First-principles data

At the r2SCAN+rVV10 level, a surface O atom (bonded to 3 Ru, and to Pt of the adsorbate; 0.1 Å above the adsorbate-free surface's top heavy atom) beside intact adsorbed Pt(MeCp)Me3 on Ru(0001)-p(2×2)-O (θ = 1/4, hcp sites) (adsorbed at a surface density of 0.99 × 10¹⁴ per cm²) (remark: partly dissociated, with a bond stretched by over 18%) shows a shortest O-Ru bond distance of 2.03 Å, a largest bonded O–Ru distance of 2.09 Å and a surface–adsorbate O–Pt bond length of 2.27 Å.